First-principles data

Task: estimate the r²SCAN+rVV10//rev-vdW-DF2 result for AlH adsorbed on Ru(0001) (remark: the same calculation in rev-vdW-DF2 missed its lab check).
Answer: energy of formation from Al(s) and H₂(g) -1.32 eV

Q: What does r²SCAN-D4//ωB97X-D3(BJ) give for dissociative electron attachment to gas-phase TiCl₃(O₂CH) yielding TiCl₂(O₂CH)⁻ + Cl (remark: not checked against measurements)?
A: The reaction threshold energy from thermochemistry at 0 K is 2.29 eV.

Q: What does transition-state theory on RPBE-D3(0) on r²SCAN+rVV10 geometries give for a single O atom on a freestanding h-BN monolayer with one B vacancy (remark: not checked against measurements; a lower path may be missing; only between two bound sites, not for getting free; leaving the opening costs more; rough, by a factor of ten or more; no tunnelling)?
A: The log10 of the jump frequency in s⁻¹ from the landing site over the through-membrane barrier at 25 °C is 4.0 and the log10 of the jump frequency in s⁻¹ from the landing site over the through-membrane barrier at 400 °C is 9.0.

Q: What does HSE06-D3(BJ)//r²SCAN+rVV10 give for the ligand transfer F* + TiCl4 → Cl* + TiFCl3, which hands Cl to a top Zn atom (originally bonded to 4 F and 1 O; already with 1 Cl in place of as many F) on (101̄0) surface of fluorinated wurtzite-type ZnO, 11.9 F atoms/nm² (1.34 nm² slab cell) (remark: r2SCAN+rVV10 missed its lab check on barriers; no saddle was found; the barrier from the intact adsorbed state is unknown; the surface is metastable, as it has a lower form)?
A: The maximum energy climb along the path through desorption, from any state to a later one is 0.87 eV.

Task: estimate the r²SCAN+SOC result for LuSn₂ in Cmcm (at the r2SCAN equilibrium geometry, lattice constants ordered c < a < b).
Answer: average carrier speed at the Fermi level 8.70 ×10⁵ m/s

Task: estimate the r²SCAN+SOC result for ZrNiSi in Pnma (at the r2SCAN equilibrium geometry, lattice constants ordered b < a < c).
Answer: average carrier speed at the Fermi level 2.61 ×10⁵ m/s

Task: estimate the rev-vdW-DF2//r²SCAN+rVV10 result for CH2 adsorbed on Si(100)-(2×1), with one OH and one H on each dimer, and every OH on the same side of the row (coverage 0.85 per nm², reacted: its C on 2 Si, inserted into a surface bond, and in the surface 1 Si-Si bond opened) (remark: not checked against measurements; other products may be lower).
Answer: reaction energy for chemisorption from the gas, with reaction at the surface (negative = exothermic) -4.99 eV

Task: estimate the CCSD(T)//ωB97X-D3(BJ) result for gaseous AgBr (name: silver monobromide) (remark: includes a large, rough spin-orbit shift).
Answer: vertical ionization potential 9.40 eV

Q: What does HSE06 on r²SCAN geometries give for an In atom (bonded to 5 O; 3.52 Å from the defect) at interstitial H (charge -1; as H on metal; nearest metals Zn at 1.6 Å, Zn at 2.6 Å, Ga at 2.7 Å, Zn at 3.1 Å and In at 3.1 Å) in InGaZnO₄ in a low-density amorphous state at 5.24 g/cm³ (remark: such values missed their lab check, which had only other elements; a learned potential made the glass; usually not the lowest form at this charge)?
A: The C_Q(¹¹⁵In) is 221 MHz.

Q: What does transition-state theory on rev-vdW-DF2//r²SCAN+rVV10 give for MoCl5 adsorbed on a full inhibitor layer of 1,3-dimethylimidazol-2-ylidene (bound by IMe → C5H7N2* + ½ H2; 3.4 per nm²), less one molecule per cell, on clean (110) surface of tungsten (10 Pa gas pressure, 1.48 nm² cell) (remark: not checked against measurements; with estimated vibrations)?
A: The lg θeq for molecular adsorption at 400 °C, with no reactions considered is 0.0.

Q: What does ωB97M-V//ωB97X-D3(BJ) give for the reaction AlH₂(SH)(g) + e⁻ → AlH₂⁻(g) + SH(g) (remark: not checked against measurements)?
A: The reaction threshold energy from thermochemistry at 0 K is 3.07 eV.

Q: What does DFT-r2SCAN give for an O atom (bonded to 3 Ga; 3.42 Å from the defect) (the higher in coupling of 2 such) at an O vacancy holding one H (charge +1; as H on metal; the missing O was bonded to 2 Ga and 1 Zn; nearest metals Ga at 1.9 Å, Ga at 2.0 Å, Ga at 3.2 Å, Ga at 3.3 Å and Zn at 3.5 Å) in amorphous Ga-Zn mixed oxide with a molar Ga-to-Zn ratio of 5:1 (remark: such values missed their lab check; a learned potential made the glass)?
A: The ¹⁷O quadrupolar coupling constant C_Q is 6.35 MHz and the electric-field-gradient (EFG) asymmetry η is 0.28.

Task: estimate the optB88-vdW//rev-vdW-DF2 result for the reaction cyclo[CH2CH2CH2CHCHCH]* → chd* + H* on Si-terminated C49-TiSi2(021) (axes a < c < b) (chd: 1,3-cyclohexadiene) (remark: the same calculation in rev-vdW-DF2 missed its lab check; the surface itself rearranges).
Answer: activation energy from the adsorbed reactant 1.13 eV

Q: What does detailed balance with unit sticking on r²SCAN+rVV10//rev-vdW-DF2 give for CHCOH adsorbed on Rh(111) (remark: the same calculation in rev-vdW-DF2 missed its lab check on binding energies; the slab's lower magnetic state isn't used)?
A: The log10 k_des (s⁻¹) at 200 °C is -21.9, the log10 k_des (s⁻¹) at 300 °C is -15.0 and the log10 k_des (s⁻¹) at 400 °C is -10.1.

Q: What does r²SCAN on HSE06 geometries give for a Cl-on-O substitution adjacent to interstitial H in sapphire (alumina) (charge +1, spin 1/2, about C1 symmetry, nucleus: H with 2 Al at 1.83 to 1.93 Å and 6 O at 2.00 to 2.09 Å, part of the defect and with the most spin) (remark: this charge is never the stable one)?
A: The isotropic component of the ¹H hyperfine tensor is 1416 MHz, the axial component b of the ¹H hyperfine tensor (with A∥ = a + 2b) is 9.80 MHz and the Voronoi spin population of the atom is 0.637 electrons.

Task: estimate the DFT-r2SCAN result for interstitial W in monoclinic hafnium oxide (remark: the spin is unsure; a lower state may be missing).
Answer: m_loc(W), q = +5, PAW-sphere projection 0.66 μB, m_loc(W), q = +3, PAW-sphere projection 0.66 μB and m_loc(W), q = +1, PAW-sphere projection 0.76 μB

Task: estimate the LAK on r²SCAN geometries result for a Zn atom (bonded to 4 O; 3.23 Å from the defect) at an O vacancy holding one H (charge -1; as H on metal; the missing O was bonded to 2 Ga and 1 Zn; nearest metals Ga at 1.4 Å, Zn at 1.5 Å, Ga at 2.1 Å, Zn at 3.1 Å and Ga at 3.3 Å) in amorphous Ga-Zn mixed oxide with a molar Ga-to-Zn ratio of 2:1 (remark: such values missed their lab check; a learned potential made the glass; metals trap two of the electrons, and in HSE06 such forms are almost never as stable as charge +1).
Answer: C_Q(⁶⁷Zn) 25.2 MHz

Task: estimate the DFT-r2SCAN result for H_i in an amorphous-SiO₂ stack bounded by Mo(110) electrodes, with 1.8 more O atoms per nm² (interface #1, 1.0 Å from the electrode's outermost atomic layer, 8.9×10¹³/cm²) (remark: one site in one model; not checked against measurements).
Answer: formation energy at the metal gate Fermi level, chemical potential from H₂ molecules -0.72 eV

Task: estimate the HSE06 on r²SCAN+rVV10 geometries result for Sr-doped monoclinic HfO₂ (P21/c) with Sr on 3.12% of cation sites and charge-compensating vacancies on 1.56% of O sites (εxx = εyy = +1% referred to the polar phase's (001) plane, this phase's own lowest-energy orientation, one SQS realization, Hf₃₁SrO₆₃) (remark: not checked against measurements).
Answer: energy referenced to the polar Pca21 film -48.6 meV per formula unit

Task: estimate the DFT-HSE06 result for an N DB (backed by 2 Ga + 1 Al) near the Al₂O₃/Al₀.₂₅Ga₀.₇₅N(0001) interface (1.3 Å from the Al₂O₃/N-face Al₀.₂₅Ga₀.₇₅N(0001̄) interface (interface 2), on the Al₀.₂₅Ga₀.₇₅N side) (remark: one site in one model; shallow levels aren't counted).
Answer: equilibrium charge state with EF = E_VBM of Al₀.₂₅Ga₀.₇₅N 0.00 e and lowest-energy charge state with the Fermi level at the Al₀.₂₅Ga₀.₇₅N CBM -1 e

Task: estimate the DFT-r2SCAN result for an O atom (bonded to 1 Ga and 3 Zn; 3.07 Å from the defect) at an O vacancy (charge 0; the missing O was bonded to 2 Ga and 2 Zn; nearest metals Ga at 1.6 Å, Ga at 1.7 Å, Zn at 2.6 Å, Zn at 2.8 Å and Zn at 3.3 Å) in amorphous Ga-Zn mixed oxide with a molar Ga-to-Zn ratio of 1:2 (remark: not checked against measurements; a learned potential made the glass; includes a lasting rearrangement of the glass; with the core hole its sign may differ).
Answer: O 1s binding energy shift in the initial-state approximation, relative to the O mean in the pristine film 0.07 eV and defect-induced initial-state shift in the O 1s binding energy of the same atom -0.11 eV

Task: estimate the scalar-relativistic r²SCAN result for the arsenic–hafnium neutral-atom pair in isolation (lowest-energy spin-unrestricted solution found).
Answer: number of unpaired electrons (nα − nβ) at r = 0.35 Å 1, number of unpaired electrons (nα − nβ) at r = 0.4 Å 1, number of unpaired electrons (nα − nβ) at r = 0.45 Å 1, number of unpaired electrons (nα − nβ) at r = 0.5 Å 1, number of unpaired electrons (nα − nβ) at r = 0.6 Å 1 and number of unpaired electrons (nα − nβ) at r = 0.7 Å 1

Q: What does RPBE//rev-vdW-DF2 give for the surface reaction CHNH₂_ads → CHNH_ads + H_ads on Al₃Sc(111), Al/Sc termination (remark: not checked against measurements)?
A: The ΔEr (each adsorbed species calculated separately) is -0.09 eV.

Task: estimate the DLPNO-CCSD(T)/CBS//B3LYP-D4 plus ωB97M-V/SMD solvation result for the reaction H₂O + Si(OH)(SiH₃)₂(OSiH₃) → Si(OH)₂(SiH₃)(OSiH₃) + SiH₄ in aqueous solution (un-ionized molecules at 1 M in pure water, without explicit solvation) (remark: checked against only a few measurements).
Answer: free energy of reaction ΔGr (T = 25 °C) -123.3 kJ mol⁻¹

Q: What does r²SCAN-D4//ωB97X-D3(BJ) give for the vapor-phase elimination of atomic I from ScI₂(OH) to give ScI(OH) (remark: not checked against measurements)?
A: The bond dissociation energy at 0 K is 3.82 eV.

Task: estimate the ωB97M(2)//PBE0-D3(BJ) result for the gas-phase reaction SEt2 → SEt + Et (remark: not checked against measurements).
Answer: bond strength as the dissociation enthalpy at T = 298 K 306.5 kJ mol⁻¹

Task: estimate the ωB97X-D3(BJ) result for the protolysis transition state (PtCl₂(CO)₂ + CH₃CH(CH₃)OH → Pt(CH₃CH(CH₃)O)Cl(CO)₂ + HCl, gas phase) (step 1 of the 2-step singlet mechanism).
Answer: length of the Pt–Cl bond that is cleaved in the reaction 2.71 angstrom, Mayer bond order of the Pt–Cl bond broken in the reaction 0.42, length of the H–O bond that is cleaved in the reaction 0.99 angstrom, Mayer bond order of the H–O bond broken in the reaction 0.84, Pt-O bond distance (bond that forms during the reaction) 2.29 angstrom and Mayer bond order (MBO) of the Pt–O bond created during the reaction 0.28

Q: What does detailed balance with unit sticking on rev-vdW-DF2 give for CH₃Cl adsorbed on CoSi₂(110) exposing both Co and Si atoms (remark: this method missed its lab check on binding energies)?
A: The log10 k_des (s⁻¹) at 200 °C is 10.0, the log10 k_des (s⁻¹) at 300 °C is 10.8 and the log10 k_des (s⁻¹) at 400 °C is 11.4.

Task: estimate the scalar-relativistic r²SCAN result for the germanium–mercury neutral-atom pair in isolation (lowest-lying electronic state obtained).
Answer: HOMO eigenvalue at an interatomic distance of 0.35 Å -3.58 eV, HOMO eigenvalue at an interatomic distance of 0.4 Å -4.90 eV, HOMO eigenvalue at an interatomic distance of 0.45 Å -5.46 eV, HOMO eigenvalue at an interatomic distance of 0.5 Å -5.33 eV, HOMO eigenvalue at an interatomic distance of 0.6 Å -5.43 eV and HOMO eigenvalue at an interatomic distance of 0.7 Å -5.80 eV

Task: estimate the ωB97M-V/C-PCM//B3LYP-D4 result for the aqueous cleavage of the Si-O bond of Si(CH2NH2)(OH)2-OSiH3 (a cluster model of a low-k film or a silane's monolayer) by F⁻ (3 further explicit waters, etchant at 1 mol/L, an alternative to the lowest path found, associative path) (remark: this method missed its lab check).
Answer: largest free energy barrier at 25 °C measured from the reactants or any preceding minimum 49.1 kJ mol⁻¹

Q: What does LAK on r²SCAN geometries give for an O atom (bonded to 2 In and 1 Ga at 1.84 to 2.21 Å) in amorphous phase of In-Ga-Zn-O with 3:1:2 cation stoichiometry (quenched, defect-free, sample ID 2) (remark: such values missed their lab check; a learned potential made the glass; the sign means little, as η is near 1)?
A: The ¹⁷O quadrupolar coupling constant C_Q is -3.45 MHz.

Q: What does DFT-PBEsol give for one adsorbed Cu atom on a (111)-oriented Ir substrate compressed by 1.5% along both in-plane directions (remark: the same calculation in r2SCAN+rVV10 missed its lab check on metal adatoms)?
A: The atomic adsorption energy with respect to the isolated atom (negative means binding) is -3.552 eV.